Within r2SCAN, a complex of Sc at the Hf position and Sc at the Hf position in HfO$_{4}$Zr in Pc, no. 7 (polar orthorhombic phase, Hf and Zr in alternate (001) planes, charge 0) (remark: such values missed their lab check) is found to have an initial-state ΔE$_{B}$(O 1s) w.r.t. perfect crystal (avg. of 2 atoms at r = 4.0 Å from defect center, higher-valued of 2 site types at this r) of -0.10 eV and a ΔE$_{B}$(O 1s) w.r.t. perfect bulk (initial-state approx., 1 atom, 4.1 Å from defect center) of 0.22 eV.